Computed values

We ran r²SCAN+rVV10 on (NH4)2TeBr6 (space group Fm-3m) and found that its nearest neighbours (N–H) is 1.03 Å and its nearest neighbours (Te–Br) is 2.70 Å.
We ran r²SCAN+U on Ba2La2NiTe2O12 (space group R-3) and found that its nearest neighbours (Te–O) is 1.89 Å, its nearest neighbours (Ni–O) is 2.09 Å, its nearest neighbours (La–O) is 2.52 Å and its nearest neighbours (Ba–O) is 2.70 Å.
We ran r2SCAN meta-GGA on SnSc3K3S8 (space group R-3m) and found that its nearest neighbours (Sn–S) is 2.59 Å, its nearest neighbours (Sc–S) is 2.60 Å and its nearest neighbours (K–S) is 3.16 Å.
When CsKB2F8 (space group R-3m) is calculated with r2SCAN meta-GGA, the nearest neighbours (B–F) is 1.40 Å, the nearest neighbours (K–F) is 2.66 Å and the nearest neighbours (Cs–F) is 3.23 Å.